First-principles data

Task: estimate the HSE06 result for a nearest-neighbor V(O)–Y(Zr) pair in ordered Hf₀.₅Zr₀.₅O₂ in Pc (polar orthorhombic phase, Hf and Zr in alternate (001) planes, charge +2, spin 1/2, on the O site with 1 Hf and 2 Zr at a mean 2.11 Å, about C1 symmetry, nucleus: Zr with 7 O at 2.02 to 2.27 Å, 3.07 Å from the atom with the most spin) (remark: the isotropic part is numerically unsure by about 3 MHz; the isotropic part lacks core polarization).
Answer: ⁹¹Zr isotropic hyperfine coupling constant 3.83 MHz

Task: estimate the HSE06 result for a nearest-neighbor Si(Zr)–Ge(Zr) pair in baddeleyite (zirconium dioxide) (charge +1, spin 1/2, about C1 symmetry, nucleus: Zr with 7 O at 2.04 to 2.27 Å, 2.25 Å from the atom with the most spin) (remark: the isotropic part is numerically unsure by about 3 MHz; the isotropic part lacks core polarization).
Answer: ⁹¹Zr isotropic hyperfine coupling constant 5.65 MHz

Q: What does PBEsol on HSE06 geometries give for La on Zr's site in ZrSiO4 in I41/amd (charge +1, spin 1, about C1 symmetry, nucleus: Zr with 8 O at 2.05 to 2.31 Å, 2.11 Å from the atom with the most spin) (remark: the defect's images may have set the spin's place; the isotropic part is numerically unsure by about 3 MHz; the isotropic part lacks core polarization)?
A: The ⁹¹Zr isotropic hyperfine coupling constant is 3.65 MHz.